We ran PBEsol on B6P2AsSb3 in P3m1 and found that its GH is 100.9 GPa, its modulus of elasticity (Hill average) is 238.3 GPa, its elastic constant C11 is 261.4 GPa, its elastic constant C12 is 63.07 GPa, its elastic constant C13 is 41.30 GPa and its elastic constant C33 is 307.8 GPa.